Task: estimate the DD-PBE0 on HSE06 geometries result for the Ti-vacancy pair (Ti_Hf–V_O) in HfO2 (Pca2_1, #29) (charge -1, spin 1/2, on the O site with 4 Hf at a mean 2.18 Å, about C1 symmetry, nucleus: Hf with 6 O at 2.05 to 2.22 Å, 3.35 Å from the atom with the most spin, mean of 2 alike) (remark: the electron may be partly the host's own).
Answer: net spin on the atom (in its Voronoi cell) -0.012 electrons